Simulation summary

PET-OMat-S+D3(BJ) (machine-learned potential) gives LiTlBr4 (C2/m) an E_f of -1.12 eV/atom. PET-OMat-S (machine-learned potential) predicts that V4MnCrAl2 (P-4m2) (superlattice with a 1 + 1 repeat) has an E_f of -0.16 eV/atom. r2SCAN meta-GGA predicts that Sr2Li2BiSbTe6 (Pm) (superlattice with a 1 + 1 repeat) has an E_f of -1.00 eV/atom. HSE06 hybrid DFT gives InGaP2 (P3m1) (superlattice with a 1 + 1 repeat) a shear modulus (VRH average) of 43.60 GPa, a modulus of elasticity (Hill average) of 110.6 GPa, a Poisson's ratio (Voigt–Reuss–Hill average) of 0.268, an empirically predicted hardness HV of 6.583 GPa, a longitudinal sound velocity vl (polycrystalline) of 5.554 km/s and a transverse sound velocity vt of the polycrystalline aggregate of 3.125 km/s. HSE06 hybrid DFT gives Sr2FeCuO4 (C2/m) (superlattice with a 2 + 2 repeat) (remark: not the ground state) a net magnetization of 0.38 μB/atom. r2SCAN meta-GGA gives Mg2Ag2AsP (P4mm) (superlattice with a 1 + 1 repeat) a D_calc of 5.595 g/cm^3, a mean nearest-neighbor separation of 2.647 Å, an a-axis length of 4.006 Å, a cell parameter along the c axis of 6.848 Å, a mean nearest-neighbour (NN) distance of phosphorus for a coordination number of 9 of 2.767 Å and a mean nearest-neighbour (NN) distance of arsenic for a coordination number of 9 of 2.816 Å. HSE06 hybrid DFT predicts that AgInSeTe (R3m) (remark: doubtful: it includes the strain energy of another functional's geometry) has an E_f of -0.36 eV/atom. PBEsol+DMFT gives LaCoPt (Imma) a max. long-lived d moment (PM state) of 0.567 μ_B, a largest instantaneous d-shell magnetic moment of 1.537 μ_B and a quasiparticle mass enhancement of 1.869. DFT-LDA predicts that Cu2TlInSe4 (P2221) (2 + 2 superlattice) (remark: doubtful: it includes the strain energy of another functional's geometry) has an E_f of -0.29 eV/atom. DFT (PBEsol) gives Fe6AlGa (Pmmn) (2 + 2 superlattice) a mean nearest-neighbour (NN) distance of aluminum for a coordination number of 8 of 2.453 Å. r2SCAN meta-GGA gives Rb2MnBr2Cl2 (I4/mmm) (1 + 1 superlattice) (remark: not the ground state) a longitudinal sound velocity vl (polycrystalline) of 3.165 km/s, a transverse sound velocity vt of the polycrystalline aggregate of 1.675 km/s and a Debye temperature derived from elastic moduli of 176.9 K. PET-OMAD-S (machine-learned potential) predicts that BaSrCd2Bi2H2 (P4mm) (superlattice with a 1 + 1 repeat) has a cell volume per atom of 23.9 Å³/atom.